Computed values

[r2SCAN + transition-state theory] interstitial hydrogen in amorphous indium silicon zinc oxide (In:Si:Zn = 3:1:2), model 6 (145 atoms/cell) (remark: a learned potential made the glass; the activation energy is too high, to judge by measurements on In-Ga-Zn oxides): activation energy of the defect's diffusivity (charge +1, 100 to 400 °C) = 0.96 eV, log10 of the diffusivity's Arrhenius prefactor in cm²/s (charge +1, 100 to 400 °C) = -2.3
[DD-PBE0 + transition-state theory with r2SCAN prefactors] interstitial H in non-crystalline In-Ti oxide of metal ratio In:Ti = 5:1, model 5 (155 atoms/cell) (remark: a learned potential made the glass; the activation energy is too high, to judge by measurements on In-Ga-Zn oxides): activation energy of the defect's diffusivity (charge +1, 100 to 400 °C) = 1.28 eV, log10 of the diffusivity's Arrhenius prefactor in cm²/s (charge +1, 100 to 400 °C) = -0.8
[r2SCAN + transition-state theory] interstitial hydrogen in amorphous indium gallium magnesium oxide (In:Ga:Mg = 1:1:1), model 4 (154 atoms/cell) (remark: a learned potential made the glass; the activation energy is too high, to judge by measurements on In-Ga-Zn oxides): activation energy of the defect's diffusivity (charge +1, 100 to 400 °C) = 1.41 eV, log10 of the diffusivity's Arrhenius prefactor in cm²/s (charge +1, 100 to 400 °C) = -0.6
[HSE06 + transition-state theory with r2SCAN prefactors] interstitial H in amorphous In-Mg oxide (In:Mg = 5:1), mean over samples (remark: a learned potential made the glass; the activation energy is too high, to judge by measurements on In-Ga-Zn oxides): activation energy of the defect's diffusivity (charge +1, 100 to 400 °C) = 1.22 eV
[HISS + transition-state theory with r2SCAN prefactors] V_O defect in amorphous InGaZnO4 with a low density of 5.24 g/cm³, model 3 (168 atoms/cell) (remark: a learned potential made the glass; not checked against measurements; corrected for the glass's own relaxation): activation energy of the defect's diffusivity (charge +2, 100 to 400 °C) = 1.77 eV, log10 of the diffusivity's Arrhenius prefactor in cm²/s (charge +2, 100 to 400 °C) = -0.1
[DD-PBE0 + transition-state theory with r2SCAN prefactors] V_O defect in amorphous In-Ga-Zn oxide, In/Ga/Zn = 3/1/1, model 7 (168 atoms/cell) (remark: a learned potential made the glass; not checked against measurements; the highest saddle's energy is only estimated; corrected for the glass's own relaxation): activation energy of the defect's diffusivity (charge +2, 100 to 400 °C) = 1.18 eV, log10 of the diffusivity's Arrhenius prefactor in cm²/s (charge +2, 100 to 400 °C) = -0.5